First-principles data

At the the study of a defect (r2SCAN, against HSE06's band edges) level, the aluminum interstitial (Al_{i}) in fergusonite YTaO4 (C2/c) shows an energy of formation of the defect with the Fermi energy at the gap centre, in the growth limit that favours it of -0.22 eV and an interstitial formation energy at mid-gap (elemental reference) of -1.71 eV.

At the the study of a defect (r2SCAN, against HSE06's band edges) level, the nickel interstitial (Ni_{i}) in orthorhombic Ca3MgO4 (Cmmm) shows an energy of formation of the defect with the Fermi energy at the gap centre, in the growth limit that favours it of 3.13 eV and an interstitial formation energy at mid-gap (elemental reference) of 3.13 eV.

At the the study of a defect (r2SCAN, against HSE06's band edges, with one trapped carrier's self-interaction removed) level, a beryllium substitutional on aluminum (Be_{Al}) in tetragonal Al2CS (I-42d) shows an energy of formation of the defect with the Fermi energy at the gap centre, in the growth limit that favours it of 1.96 eV.

At the the study of a defect (r2SCAN, against HSE06's band edges) level, In on Se's site in Bi2(SeO3)3 (P21/c) shows an energy of formation of the defect with the Fermi energy at the gap centre, in the growth limit that favours it of 2.23 eV.

According to the study of a defect (r2SCAN, against HSE06's band edges), a magnesium substitutional on titanium (Mg_{Ti}) in tetragonal Zn2TiO4 has an energy of formation of the defect with the Fermi energy at the gap centre, in the growth limit that favours it of 1.10 eV.

According to the study of a defect (r2SCAN, against HSE06's band edges), a vanadium substitutional on silicon in keatite SiO2 has an energy of formation of the defect with the Fermi energy at the gap centre, in the growth limit that favours it of 1.10 eV.

At the the study of a defect (r2SCAN+rVV10, against HSE06's band edges) level, a sodium substitutional on cadmium (Na_{Cd}) in monoclinic HgCd2S3 (Cc) shows an energy of formation of the defect with the Fermi energy at the gap centre, in the growth limit that favours it of 0.78 eV.

At the the study of a defect (r2SCAN+rVV10, against HSE06's band edges) level, the cobalt interstitial (Co_{i}) in rock salt PbSe (Fm-3m) shows an energy of formation of the defect with the Fermi energy at the gap centre, in the growth limit that favours it of 1.48 eV and an interstitial formation energy at mid-gap (elemental reference) of 1.48 eV.

According to the study of a defect (r2SCAN, against HSE06's band edges, with one trapped carrier's self-interaction removed), interstitial Li in Ca2Hf3O8 (C2/m) has an energy of formation of the defect with the Fermi energy at the gap centre, in the growth limit that favours it of -1.14 eV and an interstitial formation energy at mid-gap (elemental reference) of -1.62 eV.

At the the study of a defect (r2SCAN, against HSE06's band edges) level, the carbon interstitial (C_{i}) in cubic Mg3HgS4 (P-43m) shows an energy of formation of the defect with the Fermi energy at the gap centre, in the growth limit that favours it of 4.97 eV and an interstitial formation energy at mid-gap (elemental reference) of 4.97 eV.

According to the study of a defect (r2SCAN+rVV10, against HSE06's band edges), a zinc substitutional on aluminum (Zn_{Al}) in rhombohedral AlGeSe (R-3m) has an energy of formation of the defect with the Fermi energy at the gap centre, in the growth limit that favours it of -0.22 eV.

According to the study of a defect (r2SCAN, against HSE06's band edges), interstitial Al in Cu2CdGeTe2S2 (C2) has an energy of formation of the defect with the Fermi energy at the gap centre, in the growth limit that favours it of 3.20 eV and an interstitial formation energy at mid-gap (elemental reference) of 0.94 eV.

At the the study of a defect (r2SCAN+rVV10, against HSE06's band edges) level, a hafnium substitutional on strontium (Hf_{Sr}) in orthorhombic SrIn2Te2Se2 (Cccm) shows an energy of formation of the defect with the Fermi energy at the gap centre, in the growth limit that favours it of 2.96 eV.

At the the study of a defect (r2SCAN, against HSE06's band edges) level, Ta on W's site in YWN3 (C2/c) shows an energy of formation of the defect with the Fermi energy at the gap centre, in the growth limit that favours it of 1.12 eV.

At the the study of a defect (r2SCAN, against HSE06's band edges) level, the magnesium interstitial (Mg_{i}) in monoclinic ScGa7N8 (Cm) shows an energy of formation of the defect with the Fermi energy at the gap centre, in the growth limit that favours it of 1.90 eV and an interstitial formation energy at mid-gap (elemental reference) of 1.24 eV.

According to the study of a defect (r2SCAN+rVV10, against HSE06's band edges), the oxygen interstitial (O_{i}) in tetragonal MgHg2Cd2Te5 (I-4m2) has an energy of formation of the defect with the Fermi energy at the gap centre, in the growth limit that favours it of 2.64 eV and an interstitial formation energy at mid-gap (elemental reference) of -1.45 eV.

According to the study of a defect (r2SCAN+rVV10, against HSE06's band edges), the hydrogen interstitial (H_{i}) in orthorhombic Ca5Ga2As6 (Pbam) has an energy of formation of the defect with the Fermi energy at the gap centre, in the growth limit that favours it of 1.33 eV.

At the the study of a defect (r2SCAN, against HSE06's band edges) level, a lead substitutional on silicon (Pb_{Si}) in tetragonal Zn2GeSiP4 (I-4) shows an energy of formation of the defect with the Fermi energy at the gap centre, in the growth limit that favours it of 1.12 eV and a mid-gap defect formation energy minimised over sites and allowed chemical potentials of 1.12 eV.

According to the study of a defect (r2SCAN+rVV10, against HSE06's band edges), a hafnium substitutional on tungsten (Hf_{W}) in 2H-WS2 has an energy of formation of the defect with the Fermi energy at the gap centre, in the growth limit that favours it of 1.16 eV.

According to the study of a defect (r2SCAN, against HSE06's band edges), the hydrogen interstitial (H_{i}) in tetragonal CuInSnSe4 (I-4) has an energy of formation of the defect with the Fermi energy at the gap centre, in the growth limit that favours it of 1.26 eV.

At the the study of a defect (r2SCAN, against HSE06's band edges) level, the chlorine interstitial (Cl_{i}) in wurtzite-stannite Cu2CdSiS4 shows an energy of formation of the defect with the Fermi energy at the gap centre, in the growth limit that favours it of 3.33 eV and an interstitial formation energy at mid-gap (elemental reference) of 1.86 eV.

At the the study of a defect (r2SCAN, against HSE06's band edges) level, N on O's site in SrSiO3 (Pm-3m) shows an energy of formation of the defect with the Fermi energy at the gap centre, in the growth limit that favours it of 2.21 eV.

At the the study of a defect (r2SCAN, against HSE06's band edges, with one trapped carrier's self-interaction removed) level, Y on Ti's site in orthorhombic CaTiO3 (Pnma) shows an energy of formation of the defect with the Fermi energy at the gap centre, in the growth limit that favours it of 1.43 eV and a mid-gap defect formation energy minimised over sites and allowed chemical potentials of 1.43 eV.

According to the study of a defect (r2SCAN, against HSE06's band edges), Mn on Si's site in 6H-SiC (P63mc) has an energy of formation of the defect with the Fermi energy at the gap centre, in the growth limit that favours it of 2.48 eV.